{"formula": "orthorhombic RbBaBr3", "sg": "No. 59", "case": "Sr substitutional on Rb (Sr_Rb), 1 in every 6 substituted", "xc": "HSE06", "substitution energy [eV]": 0.7}
{"formula": "tetragonal ScGe2TaO8", "sg": "No. 82", "case": "W substitutional on Ta (W_Ta), 1 in every 4 substituted", "xc": "SOGGA", "remark": "doubtful: it includes the strain energy of another functional's geometry", "substitution energy [eV]": 3.8}
{"formula": "monoclinic Mg2CdZnO4", "sg": "No. 6", "case": "Ga substitutional on Cd (Ga_Cd) (site 1 of 2), 1 in every 4 substituted", "xc": "LDA", "remark": "doubtful: it includes the strain energy of another functional's geometry", "substitution energy [eV]": -1.4}
{"formula": "orthorhombic SrNi2Ga2", "sg": "No. 67", "case": "Co substitutional on Ni (Co_Ni) (5-fold site), 1 in every 12 substituted", "xc": "r²SCAN", "substitution energy [eV]": 0.9}